Simulation summary

## NaLi3Ti4Ir4Sn4 (space group P-43m)
HSE06 results
computed band gap: 1.80 eV